First-principles data

r²SCAN run on monoclinic Pb3Zn2S5(010) surface (space group C2/m), 4.1 Å film finished: ionisation energy = 5.63 eV
rMS-RPBEl run on tetragonal CaCu4Zn4(101) surface (space group I4/m), 7.6 Å film (remark: doubtful: it includes the strain energy of another functional's geometry) finished: surface energy σ = 1.10 J/m2
GGA-PBEsol run on trigonal LuCuIn (space group P31m) finished: density of electronic states g(E) within roughly 0.4 eV on either side of the Fermi level = 0.403 states/eV per atom
GGA-PBEsol run on triclinic BaAg3Sb2 (space group P-1), neutral vacant silver site (next to 7 Ag and 3 Sb), 24-atom cell finished: density of electronic states g(E) within roughly 0.4 eV on either side of the Fermi level = 0.251 states/eV per atom
r²SCAN run on tetragonal SrCa2Pd2(100) surface (space group P4/mbm), 15.8 Å film finished: electron work function = 2.92 eV
DFT-LDA run on tetragonal MnGaSn(001) surface (space group I4/mmm), 18.3 Å film finished: density of electronic states g(E) within roughly 0.2 eV on either side of the Fermi level = 0.843 states/eV per atom, DOS spin polarization near EF = -17.02 %, maximum atom-resolved spin moment = 2.069 Bohr magnetons
HSE run on tetragonal NiCr2S4 (space group I41/amd), substitutional cadmium impurity at the nickel site, 1 in 4 (remark: doubtful) finished: net spin magnetic moment per cell = 18 Bohr magnetons, maximum atom-resolved spin moment = 2.959 Bohr magnetons
GGA-PBEsol run on BaAuSn (space group P-6m2), (11-20) surface, 4.9 Å film finished: surface energy σ = 0.68 J/m2
GGA-PBEsol run on tetragonal HgZnSe2(110) surface (space group I-42d), 4.2 Å film finished: ionisation energy = 5.60 eV
r²SCAN run on monoclinic AlB5N6 (space group C2) finished: calculated Eg (direct) = 4.271 eV
r²SCAN run on orthorhombic NiAg11Sn4 (space group Pmm2), substitutional gold impurity at the silver site (site 1 of 7), 1 in 22 finished: ΔE_sub = -0.21 eV
MACE-MPA-0 (machine-learned potential) run on cubic MgRh2Si(110) surface (space group Fm-3m), 8.4 Å film finished: surface energy σ = 1.38 J/m2
r²SCAN+rVV10 run on orthorhombic TaPd2 (space group Immm), substitutional chromium impurity at the palladium site, 1 in 18 (remark: doubtful: it includes the strain energy of another functional's geometry) finished: ΔE_sub = 1.47 eV
r²SCAN run on trigonal Au3Ag7In2 (space group P3m1), neutral vacant indium site (next to 6 Ag and 6 In), 48-atom cell finished: density of electronic states g(E) within roughly 0.4 eV on either side of the Fermi level = 0.288 states/eV per atom
GGA-PBEsol run on luzonite Cu3AsS4, substitutional magnesium impurity at the copper site (site 1 of 2), 1 in 15 finished: ΔE_sub = -1.55 eV
r²SCAN+SOC run on La4YGa5 (space group P4/mmm), (101) surface, 14.4 Å film finished: surface energy σ = 1.19 J/m2
r²SCAN run on V3Pd4 (space group P6/mmm), neutral O interstitial, 28-atom cell finished: density of electronic states g(E) within roughly 0.4 eV on either side of the Fermi level = 0.773 states/eV per atom
HSE run on Na2TlNbO4 (space group I-42m), (100) surface, 8.8 Å film finished: calculated Eg (direct) = 3.552 eV
r²SCAN run on Ca2CuO3 (space group Immm), Te substituting for Ca, 1 in 10 finished: a = 3.262 Å, b = 3.710 Å, cell parameter along the c axis = 12.65 Å, ⟨d⟩ from the doped site to its 7 NNs = 2.410 Å, relative variation of the volume per atom = 2.929 %
DFT-LDA run on hexagonal SrLaIn(11-20) surface (space group P63/mmc), 11.2 Å film (remark: doubtful: it includes the strain energy of another functional's geometry) finished: surface energy σ = 0.87 J/m2
GGA-PBEsol run on trigonal La3Bi2Te (space group P-3m1), neutral vacant tellurium site, 24-atom cell finished: density of electronic states g(E) within roughly 0.4 eV on either side of the Fermi level = 0.534 states/eV per atom
HSE run on tetragonal Al5P2Sb3 (space group I-4m2), neutral aluminum on the antimony site (site 2 of 2), 50-atom cell finished: calculated widest band gap in the vicinity of the Fermi level = 0.646 eV, calculated E_gap (HOMO-LUMO) = 0.646 eV, net spin magnetic moment per cell = 2 Bohr magnetons, maximum atom-resolved spin moment = 0.160 Bohr magnetons
GGA-PBEsol run on orthorhombic BaCu3InS4 (space group Ama2), substitutional germanium impurity at the indium site, 1 in 4 finished: ΔE_sub = 1.19 eV
GGA-PBEsol run on rhombohedral Ca3Cu4 (space group R-3), substitutional gold impurity at the copper site (site 1 of 3), 1 in 16 finished: ΔE_sub = -1.40 eV